First-principles data

Task: estimate the AM05 result for a (100) film of SrZnAsF (about 8 Å thick, with Sb for the outermost As).
Answer: valence band maximum below the vacuum level 3.00 eV

Q: What does TM give for AlGaTe<sub>5</sub> in Cmc2<sub>1</sub> (remark: doubtful: it includes the strain energy of another functional's geometry)?
A: The mixing energy relative to Ga<sub>2</sub>Te<sub>5</sub> and Al<sub>2</sub>Te<sub>5</sub> in the Cmc21 structure is -0.498 meV atom⁻¹.

Task: estimate the MACE-MPA-0 (machine-learned potential) result for Y<sub>2</sub>PtAl in P4/mmm.
Answer: K<sub>0</sub> 82 GPa

Q: What does DFT-LDA give for a (11-20)-oriented surface of Mo<sub>2</sub>Ru<sub>3</sub>Ni in P-6m2 (6.8 Å thick film) (remark: doubtful: the run may have ended in a false, metastable or unconverged electronic or spin state)?
A: The magnetization M is 0.01 μB per atom.

Q: What does HSE give for the Si<sub>Al</sub> defect (next to 4 Sb) in Ga<sub>4</sub>Al<sub>2</sub>P<sub>3</sub>Sb<sub>3</sub> in Cm (x_Si = 16.7%)?
A: The calculated widest band gap in the vicinity of the Fermi level is 1.117 eV and the calculated energy of the lowest unoccupied state relative to the highest occupied state is 0.000 eV.

Q: What does GGA-PBEsol give for the Sn<sub>Zr</sub> defect in Zr<sub>2</sub>Si in I4/mcm (site fraction 1/16)?
A: The D(E) averaged from about 0.4 eV below to about 0.4 eV above E<sub>F</sub> is 0.588 states/eV per atom.

Q: What does GGA-PBEsol give for the (10-10) surface of Cd2ZnSe3 in P31m (6.3 Å film)?
A: The conduction band minimum below the vacuum level is 3.97 eV.

Q: What does PET-OMat-S (machine-learned potential) give for TaNb<sub>4</sub>Si<sub>3</sub> in I4/mcm?
A: The K<sub>0</sub> is 185 GPa.